Calculated properties

Mg-Pd-Au compound Mg3Pd3Au2 (space group Pbam), (041) surface by r2SCAN → vacuum work function 4.3 eV
K-Ag-In compound K2Ag4In3 (space group C2/m), (310) surface by r2SCAN → surface energy 0.4 J m-2
ordered Co3Ge0.5Si0.5 (space group P4/mmm), isolated Hg impurity by r2SCAN → lattice volume change per dissolved mercury atom 11.3 Å³
Y-Sc-Ir-Al compound YScIr3Al (space group R3m) by r2SCAN → bulk modulus 176 GPa
(111)-oriented Ga15Mo8BO48 surface (space group Fmm2) by r2SCAN → surface energy 0.5 J m-2
Zn2NiTa2O8 (zinc nickel tantalum oxide) (space group C2/c) by r2SCAN+U → bulk modulus 156 GPa
TmCuW2O8 (space group P2/c) by DD-r2SCANH (remark: 4f levels left out) → calculated energy band gap 2.1 eV
(010)-oriented ordered Mg0.75Cd0.25Se surface (space group Pmn21) by r2SCAN → surface energy 0.4 J m-2
Li4Mn2Si3O10 (space group C2/c) by r2SCAN+U → atomic volume 11 Å³/atom
TbPt7Ge2 (terbium platinum germanide) (space group I4/mmm) by r2SCAN → calculated density 16.37 g/cc, formation energy ΔEcp relative to the most competing phases 108 meV/atom, Fermi-level density of states 0.37 per eV per atom
Cr-Ir compound CrIr5 (space group C2/m) by r2SCAN → bulk modulus 329 GPa
Hf2Te3 (hafnium telluride) (space group R-3), (2-1-13) surface by r2SCAN+rVV10 → surface energy 0.7 J m-2